{"formula": "hexagonal Ti₆Ge₂Si", "sg": "P6̄2m", "xc": "DFT-HSE06", "atomic volume [Å^3/atom]": 16}
{"formula": "monoclinic La₂WO₆", "sg": "C2/m", "xc": "PET-OMat-S (machine-learned potential)", "remark": "without LO-TO splitting", "highest phonon wavenumber at q = 0 (without LO–TO splitting) [cm⁻¹]": 843}
{"formula": "tetragonal GaSb", "sg": "I4̄m2", "xc": "PET-MAD-S 1.6 (machine-learned potential)", "atomic volume [Å^3/atom]": 23}
{"formula": "trigonal Fe₂Co₅Ni₃", "sg": "P3m1", "xc": "BEEF-vdW", "remark": "doubtful: it includes the strain energy of another functional's geometry", "heat of formation [eV/atom]": 0.0}